## InAl5N3As3 (Cm), neutral Al-on-As antisite (site 2 of 3), 36-atom cell
r²SCAN results
mean outward displacement of first-shell atoms from the defect site: 0.014 Å
greatest distance moved by any host atom: 0.408 Å

## ZrPtPd2 (P4/mmm), neutral Pd_Zr center, 32-atom cell
r²SCAN results
mean outward displacement of first-shell atoms from the defect site: 0.006 Å
greatest distance moved by any host atom: 0.021 Å